## amorphous multicomponent oxide with In, Ga and Zn cations in a mole ratio of 4:2:3, In atom (bonded to 6 O; to 5 O without the defect; 2.05 Å from the defect) at an O vacancy (charge +2; the missing O was bonded to 3 In and 1 Ga; nearest metals In at 2.0 Å, In at 2.4 Å, In at 2.7 Å, Ga at 2.9 Å and In at 3.2 Å)
LAK on r²SCAN geometries results
remark: such values missed their lab check, which had only other elements; a learned potential made the glass; the sign means little, as η is near 1
indium-115 quadrupolar coupling C_Q: -169 MHz

## Al in place of Hf in a stack of (010) monoclinic HfO2 between (001) TiN electrodes, in m-HfO2, 10.7 Å from the outermost atomic plane of the electrode at interface 1, coordinated by 7 O, 9.4×10¹³ cm⁻²
DFT-HSE06 results
remark: one site in one model
q at E_F of the electrode: -1 e
number of electrons transferred from the defect to the electrode (Bader): -0.48
length of the shortest bond formed by the Al atom, with O: 1.84 Å
Bader charge of the Al atom: 2.59 e

## aqueous half-reaction [Co(H3SiO4)(H2O)5]²⁺ + e⁻ ⇌ [Co(H3SiO4)(H2O)5]⁺, ligand, in any protonation state: silicate
ωB97M-V/SMD//B3LYP-D4 with 12 explicit outer waters results
remark: the method's mean absolute error on like measurements is 0.19 V
E° vs SHE: 1.69 V

## the gas-phase dissociation Rh(C5Me5)(CO)⁻ → Rh(C5Me5)⁻ + CO
ωB97M-V//ωB97X-D3(BJ) results
remark: not checked against measurements
dissociation energy at 0 K: 2.58 eV

## gaseous hexachlorodisilane (Si2Cl6), Si atom (bonded to 3 Cl and Si; one of 2 alike), isolated molecule
r²SCAN on r²SCAN+rVV10 geometries results
ground-state partial charge on Si from Bader analysis: 2.23 e
Bader charge on core-ionised Si, counting the hole's positive charge: 1.39 e

## chd adsorbed on Ir(111) precovered with 11.6 F per nm², 1.03 nm² cell, chd: 1,3-cyclohexadiene
RPBE//rev-vdW-DF2 results
remark: the same calculation in rev-vdW-DF2 missed its lab check on clean surfaces
E_ads (negative if bound): -0.59 eV
ΔE_ads relative to the clean surface (positive = weaker adsorption): 0.22 eV

## a-Si4O5N2, one Ne atom, bottleneck in one glass cell, saddle-point geometry, ring composition 6 Si + 1 N + 5 O, center-to-nearest-atom distance 2.07 Å in the unperturbed host, shortest contact r(Ne···O) = 2.35 Å
r²SCAN+rVV10 results
remark: a learned potential made the glass
neon partial charge from Bader analysis: -0.04 e
maximum displacement magnitude among the glass matrix atoms: 0.31 Å
glass-network distortion energy ΔE_dist: 0.21 eV

## ScSi [Cmcm], off-center Cl on Sc's site
r²SCAN + defect scattering theory results
remark: not checked against measurements
direction-averaged residual resistivity per atomic percent in the dilute limit: 52.2 μΩ cm per at.%
specific residual resistivity along the a axis (dilute limit): 75.5 μΩ cm per at.%
Δρ_0,b/c in the dilute limit: 66.9 μΩ cm per at.%
residual resistivity increase per at.% of defects along [001], dilute limit: 14.4 μΩ cm per at.%